Computed values

We ran r2SCAN on Cr2AlC [R3m] and found that its intraband plasma frequency is 2.82 eV, its rms Fermi velocity ⟨v_F²⟩^(1/2) is 2.88 ×10⁵ m/s, its ρ·λ is 19.3 ×10⁻¹⁶ Ω m², its smallest principal plasma frequency is 0.97 eV, its plasma frequency along the direction where it is highest is 3.39 eV and its electrical resistivity times electron mean free path (ρ·λ) for transport along the best axis is 13.5 ×10⁻¹⁶ Ω m². When MgCr2O2(PO4)2 [P1] is calculated with r²SCAN+U, the hole effective mass at 4° from the c axis is 0.16 m0, the hole mass along an axis tilted 28° from [111] is 6.5 m0 and the hole mass along an axis tilted 4° from [1−10] is 17 m0. When tetragonal BeSiSb2 [#122] is calculated with r²SCAN+rVV10, the electron effective mass for density of states calculations is 0.53 m0, the effective density of states for electrons at room temperature is 9.8e+18 cm^-3, the energy separation between the two lowest conduction bands is 0.00 eV, the hole effective mass is 0.26 m0, the valence-band density-of-states effective mass is 0.86 m0 and the effective density of states in the valence band at room temperature is 2e+19 cm^-3. We ran r²SCAN+rVV10 on C6H12Cl6N8O2P6 [P-1] and found that its elastic constant C11 is 24.3 GPa, its elastic constant C12 is 4.4 GPa, its elastic constant C13 is 12.0 GPa, its elastic constant C22 is 33.0 GPa, its elastic constant C23 is 1.2 GPa and its elastic constant C33 is 27.0 GPa.